We ran rVV10 on PTe in I4/mmm and found that its density of states within about 0.2 eV of the Fermi level is 0.406 states/eV per atom and its mean Fermi velocity is 9.986 10⁵ m/s.